First-principles data

formula; space group; case; functional; theoretical bandgap [eV]; expt.
InGa3O6; Cm; at 6 GPa; r2SCAN; 2.7; (In0.25Ga0.75)2O3 (alloy): band gap = 4.55 eV (film)